Calculated properties

| crystal | symmetry | system | functional | remark | result |
|---|---|---|---|---|---|
| Zr19C16As4 | R-3m | (0001) surface | r²SCAN | - | surface energy γ 0.1 J/m^2 |
| half-Heusler NiZrGe | F-43m | - | HSE | - | theoretical Eg^dir 1.42 eV; theoretical band-gap energy (incl. SOC) 0.82 eV |
| Au2PtBa2(110) slab | Cmce | - | r²SCAN | - | surface energy γ 0.6 J/m^2 |
| Cd2TeS | P-4m2 | - | r²SCAN+rVV10 | - | net magnetic moment μ 0.0 μB per atom |
| Cu2NaSbSe4 | I-42m | - | r²SCAN+rVV10 | - | D_calc 4.92 g/cm^3; signed distance to the hull of all other phases (positive above) 80 meV atom⁻¹; cohesive energy 3.26 eV/atom |
| MgCd4O5 | C2/m | (31-1) surface | r²SCAN | - | surface energy γ 1.1 J/m^2 |
| Al5Ag3S9(100) slab | P2_1 | - | r²SCAN+rVV10 | - | VBM depth below vacuum 6.2 eV |
| WTi3C4 | R-3m | - | r²SCAN | - | cell volume per atom 10 Å^3/atom |
| IrNiSb2 | Pnnm | - | r²SCAN | - | signed distance to the hull of all other phases (positive above) 39 meV atom⁻¹ |
| Be3Si3B2N8 | Pc | - | HSE | - | theoretical band gap 6.2 eV |
| tetragonal pentamolybdenum trisilicide | I4/mcm | neutral V_Si defect | r²SCAN | - | vacancy formation energy of the most electronegative element 2.54 eV; vacancy-induced change in total magnetic moment 0.00 μ_B |
| HfTiW2C4 | P63mc | - | r²SCAN | - | shear modulus 232 GPa; E 561 GPa |
| Na2Si7As6 | C2/m | - | r²SCAN+rVV10, with faces that a learned potential relaxed and DFT didn't | - | formation energy of a 5 nm nanoparticle from MLIP-relaxed slabs (no DFT relaxation) -0.129 eV/atom |
| CaYNiGa3 | I-4m2 | - | RPA on RPBE's orbitals, for r²SCAN's lowest face | - | RPA surface energy 0.64 J/m^2 |
| cochromite (cobalt chromite) | - | (310) facet | r²SCAN | may be polar | surface energy γ 2.0 J/m^2 |
| Al9Ni3O16 | P1 | - | r²SCAN | the magnetic order is undecided | max. atomic moment 1.60 μ_B; Js 0.04 T |
| BeCu2SiSe2S2 | Pc | - | HSE | - | theoretical band gap 2.9 eV |
| CHP(01-18) slab | R3m | - | r²SCAN+rVV10 | may be polar | surface energy γ 1.0 J/m^2 |
| Sc7NiI12 | R-3 | - | r²SCAN+rVV10 | the magnetic order is undecided | net magnetic moment μ 0.0 μB per atom |
| Cd3Mg3Te2Se4(001) slab | P-4m2 | - | r²SCAN+rVV10 | - | surface energy γ 0.6 J/m^2 |
| SnW3V2 | P4/nmm | - | r²SCAN | - | cell volume per atom 17 Å^3/atom |
| CrMoO4 | I41md | - | the RPA on the spins' coupling (on r²SCAN+U's orbitals) | too small to rank the orders | FM stabilisation energy in the random-phase approximation (RPA) 1 meV per magnetic atom |
| Sc3As2S | Immm | - | r²SCAN+rVV10 | - | cell volume per atom 19 Å^3/atom |
| Cu4Cs2Te9 | R3 | - | r²SCAN+rVV10 | - | shear modulus 7 GPa; E 18 GPa |